Compound & Space group & System & Theory & Remark & Result \\
\hline
TaTiC2 & Pmmn & +2.4% uniaxial strain along [100], other dimensions held & r2SCAN meta-GGA & - & N(E) within ~0.2 eV of EF 0.289 states/eV per atom; strain energy per atom 11.04 meV/atom; σ_uniaxial (tensile > 0) 13.34 GPa \\
NiRhFe2 & P4/mmm & - & DFT (PBE) & doubtful & N(E) within ~0.2 eV of EF 1.030 states/eV per atom; electron spin polarization in an energy window around EF -73.95 % \\
NiFe2MnGe2 & P3m1 & - & DFT (PBE) & - & N(E) within ~0.2 eV of EF 0.820 states/eV per atom; electron spin polarization in an energy window around EF -26.33 %; maximum site-projected spin moment 2.588 μ_B \\
Ta2CSi & Pmc21 & - & RPBE & - & N(E) within ~0.2 eV of EF 0.322 states/eV per atom \\
VTiSi4 & F222 & +2% biaxial strain in the (100) plane, other dimensions held & DFT-LDA & - & N(E) within ~0.2 eV of EF 0.368 states/eV per atom \\
Be2LiSiGe & P4/nmm & - & DFT (PBEsol) & - & N(E) within ~0.2 eV of EF 0.213 states/eV per atom \\
SnAuCuPd & Pmm2 & -3.6% biaxial strain in the (100) plane & r2SCAN meta-GGA & - & N(E) within ~0.2 eV of EF 0.325 states/eV per atom; strain energy per atom 22.38 meV/atom; ⟨σ∥⟩ (tension positive) -6.556 GPa \\
AlFeSc2O6 & C2/m & - & DFT (PBE) & - & N(E) within ~0.2 eV of EF 0.266 states/eV per atom; electron spin polarization in an energy window around EF -64.92 % \\
Ti2ZrS3Se3 & P3m1 & +1.5% uniaxial strain along [1-100] & rev-vdW-DF2 & doubtful & N(E) within ~0.2 eV of EF 0.221 states/eV per atom \\
VWS4 & P-6m2 & +1.5% shear strain between [0001] and [11-20] & DFT (PBEsol) & - & N(E) within ~0.2 eV of EF 0.415 states/eV per atom; electron spin polarization in an energy window around EF -22.97 %; maximum site-projected spin moment 0.426 μ_B \\
NbTiO4 & P-4m2 & at 3 GPa & optB88-vdW & - & N(E) within ~0.2 eV of EF 0.715 states/eV per atom; electron spin polarization in an energy window around EF 84.13 %; maximum site-projected spin moment 0.479 μ_B \\
Al2Cu3Ni2 & R3m & -2% biaxial strain in the (0001) plane & DFT (PBEsol) & - & N(E) within ~0.2 eV of EF 0.488 states/eV per atom; strain energy per atom 10.65 meV/atom \\
Si2CGe & Pmn21 & - & vdW-DF-cx & - & N(E) within ~0.2 eV of EF 0.125 states/eV per atom \\
Pt2ZrSe6 & P-3m1 & on the lattice of TiPt2Se6 & DFT (PBEsol) & - & N(E) within ~0.2 eV of EF 0.165 states/eV per atom \\
ReMoS4 & - & nanosheet, +1% uniaxial strain in its plane, at right angles to a shortest lattice vector, other dimensions held & PBE+SOC & - & N(E) within ~0.2 eV of EF 0.562 states/eV per atom \\
TaMoCo4 & F-43m & - & r2SCAN meta-GGA & - & N(E) within ~0.2 eV of EF 1.650 states/eV per atom \\
Ge2As2O5 & P-3m1 & on the lattice of Ge2Sb2O5 & DFT-LDA & doubtful & N(E) within ~0.2 eV of EF 0.101 states/eV per atom \\
MoHfN2 & P-6m2 & +1% biaxial strain in the (11-20) plane & RPBE & - & N(E) within ~0.2 eV of EF 0.640 states/eV per atom; strain energy per atom 3.165 meV/atom; ⟨σ∥⟩ (tension positive) 4.606 GPa \\
MoW2TaN4 & P-3m1 & -2.4% biaxial strain in the (0001) plane & optB88-vdW & - & N(E) within ~0.2 eV of EF 0.406 states/eV per atom \\
hexagonal TaB2 & - & - & WC & - & N(E) within ~0.2 eV of EF 0.341 states/eV per atom; mean carrier speed at the Fermi energy 8.716 10⁵ m/s \\
Nb2TaN3 & P-6m2 & - & r2SCAN meta-GGA & - & N(E) within ~0.2 eV of EF 0.065 states/eV per atom \\
InCu2Ag & P4/mmm & - & PBEsol+D3 & - & N(E) within ~0.2 eV of EF 0.283 states/eV per atom \\
ordered Hf0.5Ti0.5N & P-6m2 & -1% uniaxial strain along [1-100] & PW91 & - & N(E) within ~0.2 eV of EF 0.275 states/eV per atom \\
beta′-AgZn & Pm-3m & -2.25% biaxial strain in the (001) plane & LAK & - & N(E) within ~0.2 eV of EF 0.247 states/eV per atom; mean carrier speed at the Fermi energy 14.93 10⁵ m/s; ⟨σ∥⟩ (tension positive) -0.548 GPa \\
In2PAs & R-3m & - & DFT (PBEsol) & - & N(E) within ~0.2 eV of EF 0.530 states/eV per atom; mean carrier speed at the Fermi energy 7.142 10⁵ m/s; G_Hill 32.19 GPa; VRH-averaged elastic modulus E 84.84 GPa; elastic constant C11 119.1 GPa; elastic constant C12 51.38 GPa \\
hcp Rh & P63/mmc & - & rev-vdW-DF2 & - & N(E) within ~0.2 eV of EF 1.670 states/eV per atom; mean carrier speed at the Fermi energy 4.035 10⁵ m/s \\
Ga2Zn2Ca & P4/nmm & - & LDA (VWN) & - & N(E) within ~0.2 eV of EF 0.328 states/eV per atom \\
LaS2 & P4/nmm & - & LDA+U & - & N(E) within ~0.2 eV of EF 0.170 states/eV per atom \\
PtSi & P213 & on the lattice of CoSi & DFT (PBE) & doubtful & N(E) within ~0.2 eV of EF 0.233 states/eV per atom \\
ZrTaNb2N4 & R-3m & at 8 GPa & vdW-DF-cx & - & N(E) within ~0.2 eV of EF 0.381 states/eV per atom \\
D023 Al3Hf & - & +2% uniaxial strain along [001], other dimensions held & DFT-LDA & - & N(E) within ~0.2 eV of EF 0.269 states/eV per atom \\
NbVS4 & P-6m2 & - & PBE+D3(BJ) & - & N(E) within ~0.2 eV of EF 0.615 states/eV per atom; electron spin polarization in an energy window around EF -19.08 %; maximum site-projected spin moment 0.799 μ_B \\